Computed values

- diamond cubic silicon, complex of C at a substitutional site and In at a substitutional site, charge 0, spin 1/2, about Cs symmetry, nucleus: Si with 4 Si at 2.36 Å, 3.78 Å from the atom with the most spin, mean of 2 alike, the higher in isotropic coupling's size of 2 such: DD-PBE0 on HSE06 geometries (remark: the cell is far too small for this state; the isotropic part lacks core polarization) ²⁹Si isotropic hyperfine coupling constant -3.10 MHz, anisotropic part b of the silicon-29 hyperfine interaction (where A∥ = a + 2b) -3.13 MHz
- 4H-silicon carbide [P6_3mc], complex of a Mg dopant on a Si site and a P dopant on a C site, 4H polytype, charge 0, spin 1/2, on the quasi-cubic site of C and the quasi-cubic site of Si, about Cs symmetry, nucleus: Si with 3 C at 1.86 to 1.88 Å and 1 P at 2.15 Å, 5.21 Å from the atom with the most spin: r2SCAN on HSE06 geometries (remark: the isotropic part lacks core polarization) ²⁹Si isotropic hyperfine coupling constant -4.58 MHz, anisotropic part b of the silicon-29 hyperfine interaction (where A∥ = a + 2b) -2.15 MHz